DFT results

According to HSE06 on r2SCAN geometries, an O atom (bonded to 4 Zn; 2.71 Å from the defect) at an O vacancy (charge 0; the missing O was bonded to 2 In and 2 Zn; nearest metals Zn at 1.5 Å, In at 1.9 Å, In at 2.4 Å, Zn at 2.6 Å and Zn at 3.0 Å) in a-In-Zn-O (cation ratio In:Zn = 1:3) (remark: such values missed their lab check; a learned potential made the glass; it may ionize in a larger cell; includes a lasting rearrangement of the glass) has a ¹⁷O QCC (C_Q) of -2.87 MHz.
According to LAK on r2SCAN geometries, an O atom (bonded to 1 In and 3 Zn; 2.94 Å from the defect) at an O vacancy holding two H (charge 0; as two H on metals; the missing O was bonded to 1 In, 1 Ga and 1 Zn; nearest metals Zn at 2.6 Å, In at 2.6 Å, Ga at 2.7 Å, Zn at 2.9 Å and Zn at 3.2 Å) in low-density amorphous InGaZnO₄ (5.53 g/cm³) (remark: such values missed their lab check; a learned potential made the glass; the sign means little, as η is near 1) has a ¹⁷O QCC (C_Q) of 2.83 MHz.
According to HSE06 on r2SCAN+rVV10 geometries, a free-standing (010) film of 6 cation layers cut from non-polar orthorhombic (Pbcn) ZrO2 (indexed on a 5.0 × 5.6 × 5.2 Å cell, bare) (remark: not checked against measurements; the Pbcn crystal isn't quite a minimum; the film left that phase as it relaxed, and what it became depends on the search) has a slab energy in excess of the bulk crystal divided by the total area of both surfaces of 1.269 J/m^2, a ΔE vs. bulk monoclinic (P21/c) of 456.3 meV per cation and a magnitude of the vacuum-level offset between the two faces of 0.00 eV.
According to r2SCAN with spin–orbit coupling, Heusler LuPd2In (space group Fm-3m) (r2SCAN structure) has a G/A (ballistic) across (001) of 0.695 ×10¹⁵ S/m², a G/A (ballistic) across (110) of 0.739 ×10¹⁵ S/m² and a G/A (ballistic) across (111) of 0.781 ×10¹⁵ S/m².
At the optB88-vdW//rev-vdW-DF2 level, CH₃C(C)OH(ads) on Rh(211) (remark: the same calculation in rev-vdW-DF2 missed its lab check) shows a ΔE_f (vs. CH₄(g), H₂O(g), H₂(g)) of 2.43 eV.
At the harmonic transition-state theory on r2SCAN+rVV10//rev-vdW-DF2 level, SiH₃SiH₂(a) → SiH₃(a) + SiH₂(a) on the tungsten (110) surface (remark: the same calculation in rev-vdW-DF2 missed its lab check on barriers; an adsorbate has partly split; the path may rise further; the barrier may be far too high, as the path may not begin at the reactant's lowest pose; only an estimate, as no saddle converged; further bonds break past the saddle) shows a log10(k_f/s⁻¹) at 200 °C of -12.4, a log10(k_f/s⁻¹) at 300 °C of -7.8 and a log10(k_f/s⁻¹) at 400 °C of -4.6.
According to r2SCAN meta-GGA, C_i at the Σ5 (310)[001] STGB of CsCl-type RhAl (interstitial site of lowest energy, 1 impurity atom per 0.84 nm²) (remark: not checked against measurements) has an E_segr vs interstitial solute in bulk RhAl (<0 = bound) of -2.97 eV.
At the DD-RSH-CAM level, Ba replacing Ga (Ba_Ga) in CuAu-ordered AlGaAs₂ (space group P4̄m2) (chemically ordered alloy) (remark: a charge may not be stable; this method missed its lab check) shows an upper limit of the stable charge-state range of 1 e and a lower limit of the stable charge states of -1 e.